Within HISS, the Rh2Mo (0 0 1) surface (space group Pnma) (4.1 Å film) is found to have a workfunction of 3.99 eV.